Computed values

r2SCAN+rVV10 gives a t-ZrO₂ (110) slab in vacuum (P42/nmc, 6 cation layers) (indices for (a, b, c) = (3.6, 3.6, 5.2) Å, 1 HF(ads) per 26 Å² on each side) (remark: not checked against measurements; it may have no barrier to the lower form; only metastable) a mean bond distance from surface F to its 2 nearest-neighbor cations of 2.13 angstrom, an avg. Bader charge of surface F (CN = 2) of -0.76 e, a mean bond distance from surface O to its 2 nearest-neighbor cations of 2.00 angstrom, an avg. Bader charge of surface O (CN = 2) of -1.22 e, a mean bond distance from surface O to its 3 nearest-neighbor cations of 2.18 angstrom and an avg. Bader charge of surface O (CN = 3) of -1.36 e.
r2SCAN+rVV10 predicts that a free-standing (001) film of 6 cation layers cut from polar orthorhombic (Pca21) HfO2 (polar axis c, with 2 × (F⁻ added on the positive face and O replaced by F on the negative face) per 26 Å² cell, faces named by its polarization as cut) (remark: not checked against measurements; the film left that phase as it relaxed, and what it became depends on the search) has a mean cation–F bond length for 2-coordinate F on the negatively polarized surface of 2.13 angstrom, a mean Bader charge q_B of fluorine with 2 cation neighbours at the negatively polarised face of -0.75 e, a mean cation–O bond length for 2-coordinate O on the negatively polarized surface of 1.96 angstrom, a mean Bader charge q_B of oxygen with 2 cation neighbours at the negatively polarised face of -1.23 e, a mean cation–O bond length for 3-coordinate O on the negatively polarized surface of 2.09 angstrom and a mean Bader charge q_B of oxygen with 3 cation neighbours at the negatively polarised face of -1.30 e.
r2SCAN+rVV10 gives an unsupported 6-cation-layer (001) slab cleaved from ferroelectric o-Hf₀.₅Zr₀.₅O₂ (Pca21) (polar axis ∥ c, alternating Hf/Zr planes, 2 × (O → 2 F) per face per 26 Å², +/− faces from as-cut P) (remark: not checked against measurements; the film left that phase as it relaxed, and what it became depends on the search) a ⟨d_M–F⟩ for μ_2-F at the positive polar surface of 2.11 angstrom, an average net atomic charge (Bader) of fluorine with 2 cation neighbors at the polarization's positive face of -0.74 e, a ⟨d_M–O⟩ for μ_3-O at the positive polar surface of 2.07 angstrom and an average net atomic charge (Bader) of oxygen with 3 cation neighbors at the polarization's positive face of -1.29 e.
r2SCAN+rVV10 gives an unsupported MgO(110) film (NaCl structure, Fm-3m, 10 cation layers) (2×2 in-plane cell, uptake of 2 HF per face per 50 Å²) (remark: not checked against measurements) a mean bond distance from surface F to its 2 nearest-neighbor cations of 1.91 angstrom, an avg. Bader charge of surface F (CN = 2) of -0.87 e, a mean bond distance from surface O to its 4 nearest-neighbor cations of 1.96 angstrom, an avg. Bader charge of surface O (CN = 4) of -1.62 e, an average M–OH bond length for surface OH coordinated to 4 cations of 2.17 angstrom and a mean Bader charge q_B of surface OH species shared by 4 metal centres of -0.86 e.